When an ultrathin sheet of HfSSe is calculated with HSE, the theoretical energy gap is 1.4 eV.
We ran GGA-PBEsol on orthorhombic GaAlBi2 [No. 26] (keeping the GaAlSb2 lattice) and found that its theoretical energy gap is 0.0 eV.
When monoclinic NiSbSe4 [No. 10] (biaxially strained by +2.25% in the (001) plane) is calculated with GGA-PBEsol, the density of states N(E) averaged over approximately E_F ± 0.2 eV is 0.473 states/eV per atom, the strain energy is 5.048 meV/atom and the mean in-plane stress (negative in compression) is 1.767 GPa.
When shandite-type Ni3In2S2 (uniaxial strain ∥ [0001]: +3%) is calculated with GGA-PBE, the atomic volume is 17 A^3/atom.